DFT results

trigonal ordered HgS0.5Se0.5 [P3m1], under biaxial strain of -2.4% in the (0001) plane by DFT (PBEsol) => relative change in the (0001) interplanar spacing 2.290 %
hexagonal La2O3 [P-3m1], -0.8% biaxial strain in the (0001) plane by r2SCAN meta-GGA => relative change in the (0001) interplanar spacing 1.012 %
rhombohedral ordered Hg0.5Zn0.5Se0.5Te0.5 [R3m], under biaxial strain of +1.2% in the (0001) plane by DFT (PBE) => relative change in the (0001) interplanar spacing -0.792 %
2H-SiC [P63mc], -2% biaxial strain in the (0001) plane by DFT (PBEsol) => relative change in the (0001) interplanar spacing 0.433 %
eta-Fe5Si3, under biaxial strain of -3.6% in the (0001) plane by DFT (PBEsol) => relative change in the (0001) interplanar spacing 2.802 %
trigonal ordered Sn0.5Ge0.5 [P3m1], under biaxial strain of +2.4% in the (0001) plane by DFT (PBEsol) => relative change in the (0001) interplanar spacing -1.174 %
α-Ga2O3 [R-3c], +1% biaxial strain in the (0001) plane by DFT (PBEsol) => relative change in the (0001) interplanar spacing -0.748 %
trigonal NbSeTe [P3m1], under biaxial strain of +2.25% in the (0001) plane by PBE+D3(BJ) => relative change in the (0001) interplanar spacing -1.054 %
rhombohedral ordered Ga0.5Al0.5P [R3m], under biaxial strain of +3% in the (0001) plane by DFT (PBEsol) => relative change in the (0001) interplanar spacing -1.451 %
hexagonal Pd2La [P6/mmm], under biaxial strain of +1% in the (0001) plane by DFT (PBEsol) => relative change in the (0001) interplanar spacing -1.589 %
rhombohedral Al3Sc2Y2N7 [R-3m], under biaxial strain of +2.4% in the (0001) plane by DFT (PBE) => relative change in the (0001) interplanar spacing -0.937 %
rhombohedral ordered In0.2Ga0.8P0.4Sb0.6 [R3m], under biaxial strain of -0.75% in the (0001) plane by DFT (PBEsol) => relative change in the (0001) interplanar spacing 0.371 %
rhombohedral Cd4KP3 [R-3m], under biaxial strain of +3% in the (0001) plane by DFT (PBEsol) => relative change in the (0001) interplanar spacing -2.534 %
hexagonal Ni13Y3B2 [P6/mmm], under biaxial strain of +0.5% in the (0001) plane by DFT (PBEsol) => relative change in the (0001) interplanar spacing -0.347 %
4H-ZnSe [P6_3mc], under biaxial strain of +1.2% in the (0001) plane by DFT (PBEsol) => relative change in the (0001) interplanar spacing -0.735 %
rhombohedral ordered LiTa0.5Nb0.5O3 [R3], under biaxial strain of -1% in the (0001) plane by DFT (PBE) => relative change in the (0001) interplanar spacing 0.591 %